Computed values

| crystal | space group | method | result |
|---|---|---|---|
| CBBF (CsBe2(BO3)F2) | R32 | DFT (r2SCAN) | hole mass (in the ab plane) 2.5 m_e |
| TlZnInBr4 | P21/m | r²SCAN+rVV10 | hole mass (at 4° from c) 0.87 m_e; hole mass (along b) 1.1 m_e; hole mass (at 4° from the normal to the bc plane) 2.1 m_e |
| CaLaPH2 | Cmcm | DFT (r2SCAN) | hole mass (along c) 0.15 m_e; hole mass (along b) 0.76 m_e; hole mass (along a) 0.86 m_e |
| Ge7Si25 | P1 | DFT (r2SCAN) | hole mass (at 8° from [11−1]) 0.29 m_e; hole mass (at 25° from the normal to the bc plane) 0.30 m_e; hole mass (at 7° from [011]) 0.31 m_e |
| Ca2CdP2 | Cmc21 | DFT (r2SCAN) | hole mass (along a) 0.24 m_e; hole mass (along b) 0.87 m_e; hole mass (along c) 1.6 m_e |
| ordered Ba1.5Ca0.5TiO4 | P-3m1 | DFT (r2SCAN) | hole mass (in the ab plane) 4.1 m_e; hole mass (along c) 4.9 m_e |
| SrPbHg2F8 | I-4m2 | DFT (r2SCAN) | hole mass (in the ab plane) 2.1 m_e |
| NH4Ti(C2O4)2·2H2O | P6422 | r²SCAN+U+rVV10 | hole mass (in the ab plane) 22 m_e |
| Rb2PbZnCl6 | R-3 | r²SCAN+rVV10 | hole mass (in the ab plane) 0.80 m_e; hole mass (along c) 0.88 m_e |
| Pb2TiO(SeO3)2ClF | P21 | DFT (r2SCAN) | hole mass (at 9° from a) 2.4 m_e; hole mass (along b) 4.4 m_e; hole mass (at 9° from the normal to the ab plane) 6.7 m_e |
| NpBr2Cl2 | Cmmm | r²SCAN+rVV10 | hole mass (along c) 1.8 m_e; hole mass (along b) 17 m_e; hole mass (along a) 19 m_e |
| Li2InSbS4 | P2/m | DFT (r2SCAN) | hole mass (along b) 0.40 m_e; hole mass (at 14° from [101]) 0.55 m_e; hole mass (at 14° from [10−1]) 2.1 m_e |
| chromium pentafluoride (CrF5) | P21 | r²SCAN+U+rVV10 | hole mass (along a) 4.9 m_e |
| Na4Ba2SrAs4 | Immm | r²SCAN+rVV10 | hole mass (along b) 0.31 m_e; hole mass (along a) 0.71 m_e; hole mass (along c) 2.1 m_e |
| C24H36N10Ni | P-1 | r²SCAN+rVV10 | hole mass (along a) 3.4 m_e; hole mass (at 7° from the normal to the ac plane) 23 m_e |
| Li2CuBr4 | C2/m | DFT (r2SCAN) | hole mass (at 3° from [10−1]) 2.0 m_e; hole mass (along b) 2.6 m_e; hole mass (at 28° from the normal to the ab plane) 5.0 m_e |